Formula & Case & Functional & Remark & Zr 3d5/2 BE shift from the substrate signal [eV] \\
\hline
ZrO2(001) (monoclinic, hydroxylated, bridging OH at 7.5 nm⁻²) & surface Zr atom (bonded to 7 O; 1.5 Å below the surface's top heavy atom; one of 4 alike) & PBEsol ΔSCF on r2SCAN+rVV10 geometries & its lab check passed, but had no case like this; less sure for a transition metal in a compound & 0.14 \\